Simulation summary

HfO2 with the tetragonal P42/nmc structure, on a (001) polar-phase template at -1% epitaxial strain, each phase in its own minimum-energy orientation | LDA (remark: the same calculation in r2SCAN+rVV10 missed its lab check) | total energy relative to the ferroelectric orthorhombic (Pca2_1) film 69.3 meV per formula unit